Simulation summary

## (001) Ni$_4$Co surface (I4/m), 5.2 Å film
HSE06 hybrid DFT results
remark: doubtful: the cells may be in different spin or electronic states, so their differences needn't come from the stated change
WF: 4.35 eV